DFT results

In substituting for Te in Te [Pm-3m] (1 in 64) was studied in SOGGA (remark: doubtful), where its substitutional energy equals -0.47 eV.
A substitutional indium impurity at the cadmium site (site 2 of 7) in MgCd₇S₄Se₄ [P1] (1 in 14) was studied in r2SCAN+D4, where its substitutional energy equals 1.04 eV.
Bi substituting for Pb in zero-dimensional perovskite Cs4PbBr6 [R-3c] (1 in 4) was studied in PBEsol+D3 (remark: doubtful: it includes the strain energy of another functional's geometry), where its substitutional energy equals 2.22 eV.
Within HSE06, a substitutional fluorine impurity at the oxygen site in Sc₃GaO [Pm3̄m] (1 in 7) is found to have a substitutional energy of 2.76 eV.